| Formula | System | Functional | Remark | Result |
|---|---|---|---|---|
| β-Ga$_2$O$_3$ | Fe$_{Ga}$ center, octahedrally coordinated Ga site, +1 charge state, spin with 2 unpaired electrons, without carrier scattering, 1e20 cm⁻³ defects | PBEsol (partly with r²SCAN force constants) + T-matrix and Boltzmann transport | the same calculation in r2SCAN missed its lab check on dopants that give free carriers; the defect's scattering is probably a little low; leaves out scattering by the defect's spin or reorientation; the change in the bonds probably reaches beyond the atoms calculated; the longest shear waves are probably too slow; sensitive to a small gap between the defect's levels | average phonon-defect relaxation rate 1/τ at 1 THz, force-constant change only 0.099 ns⁻¹ |
| 4H-CSi | Cu$_{Si}$ center, 4H, hexagonal Si site, charge state -2, 1 unpaired electron, defect concentration 1×10²⁰ cm⁻³, free-carrier scattering neglected | PBEsol (partly with r²SCAN force constants) + T-matrix and Boltzmann transport | the same calculation in r2SCAN missed its lab check on dopants that give free carriers; the defect's scattering is probably a little low; leaves out scattering by the defect's spin or reorientation; rough, as its electronic state depends on the k-points; sensitive to a small gap between the defect's levels | average phonon-defect relaxation rate 1/τ at 2 THz, force-constant change only 1.3 ns⁻¹; average phonon-defect relaxation rate 1/τ at 3 THz, force-constant change only 8.2 ns⁻¹; average phonon-defect relaxation rate 1/τ at 4 THz, force-constant change only 37 ns⁻¹; average phonon-defect relaxation rate 1/τ at 6 THz, force-constant change only 210 ns⁻¹; average phonon-defect relaxation rate 1/τ at 8 THz, force-constant change only 160 ns⁻¹; average phonon-defect relaxation rate 1/τ at 12 THz, force-constant change only 110 ns⁻¹ |
| ZnO (zinc oxide) | Rh$_{Zn}$ center, neutral defect with 3 unpaired electrons, concentration 1 × 10²⁰ cm⁻³ | HSE06 (partly with r²SCAN force constants) + T-matrix and Boltzmann transport | the same calculation in r2SCAN missed its lab check; leaves out scattering by the defect's spin or reorientation; the longest shear waves are probably too slow | average phonon-defect relaxation rate 1/τ at 0.5 THz, force-constant change only 0.027 ns⁻¹; average phonon-defect relaxation rate 1/τ at 1 THz, force-constant change only 0.33 ns⁻¹ |